Computed values

[r2SCAN] cadmium telluride, Va(Te)-Hᵢ associate, charge +1, C2v symmetry, local vibrational mode: the highest of 3, an asymmetric Cd-H-Cd stretch (remark: rough, as the stretch pulls hard on its neighbours): harmonic frequency shift on replacing the defect's hydrogen with deuterium = -321.9 cm-1, harmonic isotopic frequency ratio ω_H/ωD (D substituted for the H atom of the defect) = 1.412
[r2SCAN] O vacancy with added 2 H near the interface of SiO2 on the polar faces of 4H-SiC, 2.6 Å from interface 1 on the amorphous SiO₂ side, Si-face (0001) 4H-SiC/SiO₂ interface (remark: one site in one model; this method missed its lab check): equilibrium Si-H bond length, charge state 0 = 1.449 Å, harmonic Si-H bond-stretching frequency, q = 0 = 2431 cm-1, anharmonically corrected Si-H stretching frequency, q = 0 = 2377 cm-1, harmonic ν(Si-D) at q = 0 = 1749 cm-1, anharmonic Si-D stretching frequency, charge state 0 = 1721 cm-1
[PBEsol (partly with r²SCAN force constants) + T-matrix and Boltzmann transport] 4H-silicon carbide, Ptᵢ, 4H, charge q = 0, n_def = 1 × 10²⁰ cm⁻³ (remark: the same calculation in r2SCAN missed its lab check; from a small supercell, whose images affect the defect strongly): ⟨τph-def⁻¹⟩ at 2 THz (IFC perturbation only) = 1.1 ns⁻¹, ⟨τph-def⁻¹⟩ at 3 THz (IFC perturbation only) = 9.0 ns⁻¹, ⟨τph-def⁻¹⟩ at 4 THz (IFC perturbation only) = 70 ns⁻¹, ⟨τph-def⁻¹⟩ at 6 THz (IFC perturbation only) = 150 ns⁻¹, ⟨τph-def⁻¹⟩ at 8 THz (IFC perturbation only) = 160 ns⁻¹, ⟨τph-def⁻¹⟩ at 12 THz (IFC perturbation only) = 140 ns⁻¹
[r²SCAN on r²SCAN+rVV10 geometries] selenium-doped 2H-MoS₂ (P63/mmc) at a doping level of 3.7×10²⁰ atoms/cm³ (1% S-site substitution), neutral dopants periodically arranged in the layered bulk, cell fixed to the undoped r2SCAN+rVV10 one, spin-orbit interaction omitted (remark: not checked against measurements): K electron valley energy relative to the conduction band bottom in the undoped host = 0.064 eV, variation with doping of Ec,K − E_CBM = 0.009 eV
[r2SCAN] zirconium trialuminide (I4/mmm), free-standing (001) slab, 5.38 nm thick,, D0₂₃ structure, 37 atomic layers, Al-terminated on both faces with the cut 2.14 Å above the next Al/Zr layer, 300 K, current along [010], projected onto atomic spheres: relative contribution of atomic layer 1 from the top (aluminum) to the ballistic conductance = 3.8 %, relative contribution of atomic layer 2 from the top (aluminum) to the ballistic conductance = 0.7 %, relative contribution of atomic layer 3 from the top (zirconium) to the ballistic conductance = 6.8 %, relative contribution of atomic layer 4 from the top (aluminum) to the ballistic conductance = 1.6 %, relative contribution of atomic layer 5 from the top (zirconium) to the ballistic conductance = 5.8 %, relative contribution of atomic layer 6 from the top (aluminum) to the ballistic conductance = 0.7 %
[ωB97M-V/SMD//B3LYP-D4] intermediate in the aqueous cleavage of the Si-O bond of Si(CH2CH2CF3)(CH3)2-OSiH3 (a cluster model of a silylated oxide or low-k film) by HF, 3 further explicit waters, etchant at 1 mol/L, associative path; at this point: adduct: Si-O WBO (bond to leaving group) = 0.48, intrinsic atomic orbital (IAO) charge on the Si center = 1.54 e, net atomic charge of the leaving O from IAO population analysis = -1.01 e, Wiberg bond index of the newly formed Si–F bond = 0.31
[harmonic transition-state theory on r²SCAN+rVV10//rev-vdW-DF2] the reaction Ta(CH3)3Cl2* → Ta(CH2)(CH3)2Cl2* + H* on Si-terminated TaSi2(10-12) precovered with 3.9 N(CH3)2 per nm², 1.53 nm² cell (remark: the same calculation in rev-vdW-DF2 missed its lab check on clean surfaces' barriers; the surface itself rearranges; the layer rearranges into a higher form than its reference, and a lower one may exist; getting through the layer probably has a higher barrier; may be too fast, as any rise to the separated fragments isn't counted): log10(kf/s⁻¹) at 200 °C = -8.8, log10(kf/s⁻¹) at 300 °C = -5.9, log10(kf/s⁻¹) at 400 °C = -3.8, log₁₀ of the reaction probability per gas-surface collision at 300 °C, without blocking by the layer = -18.7
[LAK on r²SCAN geometries] amorphous In-Ga-Zn-O (In:Ga:Zn = 1:1:2), In atom (bonded to 5 O; 2.75 Å from the defect) at interstitial H (charge -1; as H on metal; nearest metals Zn at 1.7 Å, In at 2.0 Å, In at 2.8 Å, Zn at 3.1 Å and Ga at 3.4 Å) (remark: such values missed their lab check, which had only other elements; a learned potential made the glass; usually not the lowest form at this charge; the sign means little, as η is near 1): ¹¹⁵In C_Q = -210 MHz
[HSE06 ΔSCF on r²SCAN+rVV10 geometries] clean Si₀.₅Ge₀.₅(100)-p(2×2) with buckled dimers, surface Si atom (bonded to 2 Si and Ge, and to N of the adsorbate; 0.6 Å below the adsorbate-free surface's top heavy atom) beside intact adsorbed HNMe2, surface coverage 0.82 nm⁻² (remark: one random arrangement of the alloy): Si 2p3/2 BE (vs. E_vac of the adsorbate-free surface, one-point calibration to experiment) = 104.83 eV, Si 2p3/2 BE shift from the substrate signal = 0.60 eV
[rev-vdW-DF2 on r²SCAN+rVV10 geometries] single O₂ molecule on suspended graphene with a two-atom vacancy surrounded by 4 O dopants substituting the rim carbons (remark: r2SCAN+rVV10 missed its lab check on the few such cases measured; partly strain, at r2SCAN+rVV10's lattice constant): potential energy at the permeation saddle point relative to infinite gas–sheet separation = 3.74 eV, penetration barrier relative to the physisorption minimum = 3.91 eV
[PBEsol] pristine Mo(110) slab, band of the scissor of CH2 bonded to C and three Mo (one mode per cell) at the reacting site after the step Et* → CH2=CH2* + H* (earlier: Et is adsorbed alone), in-plane cell area of 1.1 nm² (remark: such values missed their lab check in r2SCAN+rVV10; the product may have lower forms): harmonic frequency = 1396 cm-1
[HISS] an N dangling bond (backed by three Ga) near the interface of Si3N4 on the polar faces of GaN, 0.9 Å into the GaN from interface 2, the N face, (000-1), of GaN against Si3N4, total charge 0, reaction: N• + H2 → N-H + H (remark: one path at one site in one model; not checked against measurements): ΔE(∞), reactants and products each at infinite separation = -0.30 eV
[r2SCAN] a-Ga-Zn-O (cation ratio Ga:Zn = 1:5), H atom (neighbours Ga at 1.62 Å (which has 3 O), Zn at 1.89 Å (3 O); nearest O at 2.74 and 2.78 Å) at an O vacancy holding one H (charge +1; as H on metal; the missing O was bonded to 2 Ga and 1 Zn; nearest metals Ga at 1.7 Å, Zn at 2.0 Å, Ga at 2.9 Å, Zn at 3.1 Å and Ga at 3.4 Å) (remark: such values missed their lab check, which had only other elements; a learned potential made the glass): ²H quadrupole coupling C_Q (eQV_zz/h) = 0.062 MHz, asymmetry ηQ of the quadrupole coupling tensor = 0.33
[LAK on r²SCAN geometries] a-In-Zn-O (cation ratio In:Zn = 1:5), Zn atom (bonded to 3 O and 1 H; to 4 O without the defect; 1.60 Å from the defect) at an O vacancy holding one H (charge -1; as H on metal; the missing O was bonded to 1 In and 3 Zn; nearest metals Zn at 1.6 Å, Zn at 1.9 Å, In at 2.1 Å, Zn at 2.5 Å and Zn at 3.1 Å) (remark: such values missed their lab check; a learned potential made the glass; it may ionize in a larger cell; metals trap two of the electrons, and in HSE06 such forms are almost never as stable as charge +1): ⁶⁷Zn quadrupole coupling C_Q (eQV_zz/h) = 13.2 MHz
[binary-encounter-Bethe (BEB) theory on G0W0 levels//ωB97X-D3(BJ)] gaseous GaH2(NH2), name: amidodihydridogallium (remark: not checked against measurements): electron energy E_max at peak ionization cross section = 76 eV
[HSE06] h-BN (P63/mmc), B on N's site next to a vacancy of N, at the measured lattice, charge 0, spin 1/2, about Cs symmetry, nucleus: B with 2 N at 1.43 to 1.44 Å and 1 B at 1.58 Å, 1.58 Å from the atom with the most spin (remark: in a test radical the isotropic part was over 25% off the all-electron value): smallest-magnitude ¹¹B A-tensor principal component = -10.3 MHz, principal ¹¹B hyperfine coupling constant with the second-largest absolute value = -16.6 MHz, largest-magnitude principal value of the ¹¹B hyperfine tensor = -18.9 MHz, core contribution to A_iso(¹¹B) = -2.30 MHz